First-principles data

r2SCAN+rVV10 run on URbS3 in Pm-3m finished: electron band mass = 3.50 mₑ
r2SCAN run on BaMgSe2O8 in R-3 finished: electron band mass = 0.57 mₑ
r2SCAN run on ThV2O7·2H2O in P-1 finished: electron band mass = 6.80 mₑ
r2SCAN+rVV10 run on PtGe2Te2Se2 in C2/m finished: electron band mass = 0.12 mₑ
r2SCAN run on Tb2O2Te in I4/mmm finished: electron band mass = 2.00 mₑ
r2SCAN+rVV10 run on In4Ba5Te4S7 in Imm2 finished: electron band mass = 0.25 mₑ
r2SCAN run on CsCO2N5 in C2/c finished: electron band mass = 34.00 mₑ
r2SCAN run on AcY2Li3S6 in C2/m finished: electron band mass = 0.56 mₑ
r2SCAN run on MgHgPtO4 in Imma finished: electron band mass = 0.50 mₑ
r2SCAN run on NaMgCuH4 in P21/m finished: electron band mass = 0.57 mₑ
r2SCAN run on ordered Ba0.5Sr0.5Hf0.5Zr0.5O3 in P2_1 finished: electron band mass = 0.62 mₑ
r2SCAN run on W2PrNaO8 in C2/m finished: electron band mass = 2.20 mₑ
r2SCAN run on BaGeF6 in Fm-3m finished: electron band mass = 0.65 mₑ
r2SCAN run on K3BeF5 in I4/mcm finished: electron band mass = 0.56 mₑ
r2SCAN+rVV10 run on C28H28CdCl2N8 in P-1 finished: electron band mass = 3.60 mₑ
r2SCAN run on Nb2CaO6 in Pbam finished: electron band mass = 0.83 mₑ